DFT results

crystal, symmetry, functional, result
Hf₃ZnP (hafnium zinc phosphide), #63, PBEsol, ρ 11.31 g/cm3; ⟨d_NN⟩ 2.543 angstrom; a-axis lattice constant 3.874 angstrom; unit cell dimension b 10.26 angstrom; lattice constant c 9.338 angstrom; average distance from Hf to its 4 nearest neighbors 2.626 angstrom
Ba₃Mg₅ZnSb₆ (barium magnesium zinc antimonide), #157, r2SCAN, ρ 4.603 g/cm3; ⟨d_NN⟩ 2.978 angstrom; a-axis lattice constant 8.233 angstrom; lattice constant c 8.171 angstrom; average distance from Zn to its 4 nearest neighbors 2.816 angstrom; average distance from Mg to its 4 nearest neighbors 2.888 angstrom